DFT results

- I-transfer step from adsorbed AlH<sub>2</sub>I to the Cu(111) surface, AlH<sub>2</sub>I* → AlH<sub>2</sub>* + I*: RPBE//rev-vdW-DF2 (remark: this method puts whole depositions too far uphill) ΔE<sub>rxn</sub> (species adsorbed separately) 0.06 eV
- SiH<sub>2</sub>F* → SiH<sub>2</sub>* + F* on the Mo/Si-terminated (110) surface of tetragonal MoSi<sub>2</sub>: r2SCAN+rVV10//rev-vdW-DF2 (remark: not checked against measurements) ΔE<sub>rxn</sub> (species adsorbed separately) 0.08 eV